Simulation summary

When CoCl2·6H2O (C2/m) is measured, the Néel temperature is 2.29 K (single crystal, zero field) and the Curie-Weiss temperature is -20 K. When CoCl2·6H2O (space group C2/m) is calculated with r²SCAN+U+rVV10, the Neel temperature is 3.5 K, the mean field temperature is 5.7 K, the Curie Weiss temperature is -5.9 K, the magnon bandwidth is 1.0 meV, the fastest magnon speed is 0.80 km/s and the slowest magnon speed is 0.19 km/s.
When monoclinic TlMnO3 (space group C2/c, #15) is calculated with r²SCAN+U, the Neel temperature is 162 K, the mean field temperature is 254 K, the Curie Weiss temperature is 218 K, the magnon bandwidth is 63 meV, the fastest magnon speed is 3.9 km/s and the slowest magnon speed is 1.3 km/s.